## [CH3][N]1[Si]2[N]([CH3])[C]12[CH3] adsorbed on Ru(10-11)
rev-vdW-DF2 results
remark: a bond is so stretched that an adsorbate may be little more than its pieces
net Bader charge on the adsorbate: 0.00 e
work function change on adsorption (one adsorbate per 0.93 nm²): -1.24 eV
highest harmonic wavenumber of the adsorbate: 3030 cm-1

## SiI on the Si-terminated (111) surface of C54-phase TiSi2
rev-vdW-DF2 results
net Bader charge on the adsorbate: -0.37 e
work function change on adsorption (one adsorbate per 1.36 nm²): 0.06 eV
highest harmonic wavenumber of the adsorbate: 390 cm-1